First-principles data

Within r2SCAN+rVV10, the reaction Mg-O + NH3 → Mg-NH2 + H-O of one molecule with one Mg-O bond in amorphous CaMgSi2O6 (at one 1.97 Å bond picked for a low product, with the attacked Mg bonded to 4 O, and the leaving O to 1 Si and 2 Mg at angles of 112° and 125° to the bond, with the molecule beside it, before it reacts) (remark: a learned potential made the glass; other bonds change too) is found to have a distance from the attacked Mg to the leaving O of 1.96 Å, a distance from the attacked Mg to the molecule's N of 3.18 Å, a distance from the molecule's N to the transferred H of 1.02 Å and a distance from the leaving O to the transferred H of 3.19 Å.
The reaction Mg-O + H2 → Mg-H + H-O of one molecule with one Mg-O bond in vitreous MgSiO<sub>3</sub> (at one 2.01 Å bond picked for a low transition state, with the attacked Mg bonded to 4 O, and the leaving O to 1 Si and 3 Mg at angles of 88°, 91° and 122° to the bond, at the transition state) was studied in r2SCAN+rVV10 (remark: a learned potential made the glass; other bonds change too; a higher saddle may lie on the way), where its distance from the attacked Mg to the leaving O equals 3.40 Å, its distance from the attacked Mg to the molecule's attacking H equals 1.84 Å, its distance from the molecule's attacking H to the transferred H equals 1.88 Å and its distance from the leaving O to the transferred H equals 0.98 Å.